According to r2SCAN, Sr4GeN4 (C2/c) has a highest phonon frequency ω_max of 655 cm⁻¹, a highest zone-centre LO frequency of 655 cm⁻¹, an average phonon frequency of 265 cm⁻¹, a θD (from mean phonon frequency) of 509 K, a largest phonon DOS gap of 55 cm⁻¹ and a zero-point energy (ZPE) of 49.4 meV atom⁻¹. According to r2SCAN, EuRu2Si2 (I4/mmm) has a highest phonon frequency ω_max of 405 cm⁻¹, an average phonon frequency of 229 cm⁻¹, a θD (from mean phonon frequency) of 438 K, a largest phonon DOS gap of 89 cm⁻¹, a zero-point energy (ZPE) of 42.5 meV atom⁻¹ and a constant-volume specific heat capacity at 298 K of 0.270 J/g·K. According to r2SCAN+rVV10, Ni(ClO4)2 (R-3) has a highest phonon frequency ω_max of 1313 cm⁻¹, an average phonon frequency of 505 cm⁻¹, a θD (from mean phonon frequency) of 969 K, a largest phonon DOS gap of 277 cm⁻¹, a zero-point energy (ZPE) of 94.0 meV atom⁻¹ and a constant-volume specific heat capacity at 298 K of 0.680 J/g·K. According to r2SCAN, Sr2ZnMoO6 (I4/m) has a highest phonon frequency ω_max of 813 cm⁻¹. According to r2SCAN+U, kieserite-type CoSO4·H2O has a highest phonon frequency ω_max of 3450 cm⁻¹, a highest zone-centre LO frequency of 3448 cm⁻¹, an average phonon frequency of 756 cm⁻¹, a θD (from mean phonon frequency) of 1450 K, a largest phonon DOS gap of 1746 cm⁻¹ and a zero-point energy (ZPE) of 140.5 meV atom⁻¹. At the r2SCAN level, Hf3SnO8 (P2) shows a highest phonon frequency ω_max of 774 cm⁻¹, an average phonon frequency of 361 cm⁻¹, a θD (from mean phonon frequency) of 693 K, a largest phonon DOS gap of 0 cm⁻¹, a zero-point energy (ZPE) of 67.2 meV atom⁻¹ and a constant-volume specific heat capacity at 298 K of 0.291 J/g·K. According to r2SCAN, eta-TiNi3 (P63/mmc) has a highest phonon frequency ω_max of 302 cm⁻¹, an average phonon frequency of 214 cm⁻¹, a θD (from mean phonon frequency) of 410 K, a largest phonon DOS gap of 0 cm⁻¹, a zero-point energy (ZPE) of 39.7 meV atom⁻¹ and a constant-volume specific heat capacity at 298 K of 0.406 J/g·K. At the r2SCAN level, ScTaO4 (Pnc2) shows a highest phonon frequency ω_max of 856 cm⁻¹, an average phonon frequency of 379 cm⁻¹, a θD (from mean phonon frequency) of 728 K, a largest phonon DOS gap of 15 cm⁻¹, a zero-point energy (ZPE) of 70.6 meV atom⁻¹ and a constant-volume specific heat capacity at 298 K of 0.385 J/g·K.